Simulation summary

an extra Cs atom in fluorosilicate glass (SiOF) with 7% F, charge +1, mean over cells' lowest sites by DFT (r2SCAN) (remark: this method missed its lab check; the glass is a bond-switching model) → distance from Cs to its nearest atom 3.03 Å
P21/c monoclinic phase of Hf<sub>0.5</sub>Zr<sub>0.5</sub>O<sub>2</sub> with Sr dopants at 3.12% of cation sites and charge-neutralizing O vacancies at 1.56% of sites, stress-free, Zr<sub>16</sub>Hf<sub>15</sub>SrO<sub>63</sub> SQS supercell, one configuration by r2SCAN+rVV10 (remark: not checked against measurements) → mean optical permittivity 4.69
WO<sub>2</sub>Cl<sub>2</sub>/Cu(111), clean surface, coverage 1.14 per nm², reacted: split into WO2Cl (on Cu) and Cl (on Cu), 1 W-Cl bond opened by r2SCAN+rVV10 (remark: this method missed its lab check; other products may be lower) → reactive adsorption energy from the gas (negative if exothermic) -1.85 eV
(Zn, Ti)-codoped w-Al<sub>0.67</sub>Sc<sub>0.33</sub>N with Zn on 4.17% and Ti on 4.17% of cation sites, stress-free, Al<sub>28</sub>Sc<sub>16</sub>Ti<sub>2</sub>Zn<sub>2</sub>N<sub>48</sub> SQS supercell, one configuration by DFT-PBEsol → static permittivity perpendicular to c (at fixed strain) 10.46, static permittivity along c (at fixed strain) 15.33
wurtzite InN in P63mc, H on N's site, charge +2, no free-carrier scattering, 1e20 defects/cm³, averaged over directions by PBEsol (partly with r2SCAN force constants) + T-matrix and Boltzmann transport (remark: the same calculation in r2SCAN missed its lab check on dopants that give free carriers; the host's gap nearly or wholly closes in this functional; rough, as an atom is too loosely held to be harmonic) → lattice thermal conductivity at 300 K (with only the defect's mass change) 111 W/(m K)
bare amorphous Al2O3, surface Al atom (bonded to 5 O; 2.4 Å below the adsorbate-free surface's top heavy atom) beside reacted AlMe2Cl (split into C2H6Al (on Al and O) and Cl (on Al)), coverage 0.90 per nm² by r2SCAN on r2SCAN+rVV10 geometries (remark: one small patch, and a learned potential made the glass; other products may be lower) → Bader charge of Al (ground state) 2.51 e, Bader charge of Al (with the core hole, counting its charge) 2.97 e
H-saturated Si<sub>0.5</sub>Ge<sub>0.5</sub>(100)-(2×1) with one H per dimerized surface atom, band of the antisymmetric C-H stretch of CH3 bonded to N (the lower in wavenumber of 2 such; 9 modes per cell) at the reacting site after the step Si-H* + Hf(NMe2)4 → Si-Hf(NMe2)3* + HNMe2, A<sub>cell</sub> = 1.2 nm² by r2SCAN+rVV10 (remark: one random arrangement of the alloy; the product may have lower forms) → mean length of the stretching bonds 1.101 Å, Cartesian force constant between the bond's two atoms (along the bond) 27.5 eV/Å²
gaseous AlH(NMe2)2⁺, doublet, cation of: bis(dimethylamido)hydridoaluminium by ωB97X-D3(BJ) → Al-H distance (center to ligand) 1.558 Å, shortest Al-N distance (center to ligand) 1.737 Å, longest Al-N distance (center to ligand) 1.934 Å, smallest H-Al-N angle 111 degrees, largest H-Al-N angle 134 degrees, N-Al-N angle 114 degrees
β-Ga<sub>2</sub>O<sub>3</sub> in C2/m, Ga vacancy adjacent to F substituting for O, charge +1, spin 3/2, on the Ga site with 4 O at a mean 1.84 Å and the O site with 3 Ga at a mean 1.91 Å, about Cs symmetry, nucleus: Ga with 6 O at 1.93 to 2.07 Å, 1.99 Å from the atom with the most spin, mean of 2 alike by hybrid DFT (HSE06) (remark: the ground state is unsure; the isotropic part lacks core polarization) → principal ⁶⁹Ga hyperfine value (smallest in size) -23.1 MHz, principal ⁶⁹Ga hyperfine value (middle in size) -23.3 MHz, principal ⁶⁹Ga hyperfine value (largest in size) -23.9 MHz
wurtzite Al<sub>0.75</sub>Sc<sub>0.25</sub>N doped with Zn on 12.5% of cation sites and charge-compensated by vacancies on 4.17% of the N sites, no applied stress, one quasirandom Al<sub>30</sub>Sc<sub>12</sub>Zn<sub>6</sub>N<sub>46</sub> supercell, single-domain homogeneous reversal by way of the h-BN-type structure by r2SCAN+rVV10 (remark: not checked against measurements) → switching barrier 80.4 meV per formula unit, energy of the reversed state relative to the start, with the dopants left in place 4.0 meV per formula unit
monoclinic (P21/c) ZrO2 with Ba on 6.25% of the cation sites and W on 6.25% of the cation sites, stress-free, one quasi-random Zr28Ba2W2O64 cell by DFT (r2SCAN) (remark: not checked against measurements) → shortest edge of the pseudocubic cell 5.201 Å, middle edge of the pseudocubic cell 5.225 Å, longest edge of the pseudocubic cell 5.454 Å
TaC in Fm-3m, Li on Ta's site, rich limits set by the pure elements or spontaneous vacancies, ignoring other compounds by optB86b-vdW on r2SCAN geometries (remark: not checked against measurements; may not be converged with the cell's size) → solution energy (Ta-rich, Li from bulk Li) 0.77 eV, solution energy (C-rich, Li from bulk Li) 0.18 eV